Calculated properties

| compound | symmetry | case | theory | remark | stable dopant charge state q (the only one) [e] |
|---|---|---|---|---|---|
| InAl3As4 | P-43m | Er on In's site, an ordered alloy | HSE06 | - | 0.00 |
| wurtzite InN | - | Er dopant on an In site | r²SCAN with HSE06 band edges | this method missed its lab check | 0.00 |
| MgZn$_{7}$Se$_{8}$ | No. 216 | O at the Se position (O$_\text{Se}$), an ordered alloy, on the 16e site with 3 Zn + 1 Mg neighbours at a mean 2.47 Å | HSE06 | - | 0.00 |
| zinc-blende GaSb | - | Bi at the Sb position (Bi$_\text{Sb}$) | DD-RSH-CAM | - | 0.00 |
| monoclinic As$_{2}$Te$_{3}$ | - | Se at the Te position (Se$_\text{Te}$), on the 4i site with 3 As neighbours at a mean 2.80 Å | DD-RSH-CAM | a further charge may be stable; this method missed its lab check | 0.00 |
| GaAlSb$_{2}$ | No. 115 | Sc at the Ga position (Sc$_\text{Ga}$), an ordered alloy | DD-RSH-CAM | - | 0.00 |
| MgZn$_{3}$Se$_{4}$ | No. 215 | O at the Se position (O$_\text{Se}$), an ordered alloy | r²SCAN with HSE06 band edges | - | 0.00 |
| Al$_{4}$Sb$_{3}$As | No. 215 | N at the Sb position (N$_\text{Sb}$), an ordered alloy | DD-RSH-CAM | a further charge may be stable | 0.00 |